- ThTe (space group Fm-3m): r2SCAN net spin moment 0.00 μB/atom